tetragonal ReZr₁₀Sb₅ [No. 97] / DFT-r2SCAN / shear modulus 58 GPa / modulus of elasticity 150 GPa
Fe11O12 [P-1] / r2SCAN+U / volumetric mass density 5.63 g cm⁻³ / energy relative to competing phases 40 meV atom⁻¹
triclinic In₄Cu₃AgTe₈ [No. 1], interstitial Br atom (Brᵢ) / r2SCAN+rVV10, against HSE06's band edges / depth of the donor charge transition level from the CBM 0.42 eV / acceptor CTL w.r.t. VBM 0.57 eV / deepest defect level measured from the nearest band edge 0.42 eV
CsCuO [I4/mmm], (101) surface / r2SCAN+rVV10 / surface energy 0.40 J m⁻²
monoclinic Al₂SeS₂ [No. 9] / r2SCAN+rVV10 / shallow-donor binding energy in the hydrogenic effective-mass approximation 156.8 meV / effective Bohr radius of a hydrogenic donor 5.7 Å / static relative permittivity ε_r screening a point charge 8.1
hexagonal RhCr₇N₁₆ [No. 187] / DFT-r2SCAN / volumetric mass density 5.74 g cm⁻³ / cohesive energy 4.60 eV per atom / Fermi-level density of states 0.327 per eV per atom
tetragonal InKTe₂ [No. 140], neutral Te vacancy (V_Te), Te-rich growth conditions / r2SCAN+rVV10 / formation energy 2.31 eV
monoclinic MgSr₂TeO₆(110) surface [No. 12] / r2SCAN+rVV10 (remark: about 2.3 eV more on a face of like energy) / electron affinity E_ea calculated with a semilocal XC functional 1.02 eV / semilocal IP 4.65 eV
tetragonal Bi₂O₂Se [No. 139] / DFT-r2SCAN / volumetric mass density 9.43 g cm⁻³ / energy relative to competing phases -49 meV atom⁻¹ / cohesive energy 3.60 eV per atom
GaVO2 [C2/m] / r2SCAN+U / shear modulus 78 GPa / modulus of elasticity 196 GPa
half-Heusler HfNiSn [F-43m], temperature: 300, doping: 20 / DFT-r2SCAN / n-type Fermi surface complexity factor N_v*K* at 10²⁰ cm⁻³ and 300 K 4.6 / n-type PF_best/PF_worst at room temperature and the optimal doping for the best axis 1.0 / N_v*K* for holes (p = 10²⁰ cm⁻³, T = 300 K) 3.2 / ratio of the maximum p-type power factor along the best axis to the worst-axis power factor at the same carrier concentration and 300 K 1.0
Bi3CoNb12O36 [P1] / DFT-r2SCAN / cell volume per atom 13.3 A^3/atom
triclinic Ag₂₃NaS₈F₈ [No. 1] / evGW0 / computed bandgap 1.57 eV
orthorhombic Cd₅RuDy₆ [No. 65] / DFT-r2SCAN / volumetric mass density 9.27 g cm⁻³ / energy relative to competing phases 0 meV atom⁻¹ / Fermi-level density of states 0.53 per eV per atom
cubic SnGe [No. 216] / r2SCAN+rVV10 / volumetric mass density 5.59 g cm⁻³ / energy relative to competing phases 29 meV atom⁻¹ / cohesive energy 3.73 eV per atom / Fermi-level density of states 0.00 per eV per atom
cubic AuNa₃O [No. 221] / DFT-r2SCAN (remark: with spin-orbit coupling) / energy relative to competing phases 62 meV atom⁻¹